[rev-vdW-DF2] (CH3)2NNH2 adsorbed on Mo(110) precovered with 2.9 (CH3)3CN per nm², 1.75 nm² cell (remark: this method missed its lab check on clean surfaces; the clean surface's cell may differ in width): change in adsorption energy relative to the clean surface (positive = weaker binding) = 1.28 eV
[r²SCAN+rVV10//rev-vdW-DF2] HCHO/Ru(0001) precovered with p-cymene at a density of 0.6 nm⁻², 1.59 nm² cell, cymene: p-cymene (remark: the same calculation in rev-vdW-DF2 missed its lab check on clean surfaces; the clean surface's cell may differ in width): change in adsorption energy relative to the clean surface (positive = weaker binding) = -0.06 eV
[rev-vdW-DF2] CH2OH on the hfac-covered Ir(111) surface (1.9 hfac nm⁻²), 1.61 nm² cell, hfac: hexafluoroacetylacetonate (remark: this method missed its lab check on clean surfaces; the clean surface's cell may differ in width): change in adsorption energy relative to the clean surface (positive = weaker binding) = 0.02 eV
[rev-vdW-DF2] NH3 adsorbed on Rh(111) precovered with 2.5 Me-amd per nm², 1.57 nm² cell, Me-amd: N,N'-dimethylacetamidinate (remark: this method missed its lab check on clean surfaces; the clean surface's cell may differ in width): change in adsorption energy relative to the clean surface (positive = weaker binding) = 0.30 eV